Calculated properties

When HCOOH(ads) → HCO(ads) + OH(ads) on ethylbenzene-precovered Mo(321) (1.2 PhEt per nm²) (1.67 nm² cell, PhEt: ethylbenzene) is calculated with optB88-vdW//rev-vdW-DF2 (remark: the same calculation in rev-vdW-DF2 missed its lab check on clean surfaces' barriers; any barrier to entering the layer is left out), the transition-state level on the energy profile, with the gas-phase reactant as zero is -1.65 eV.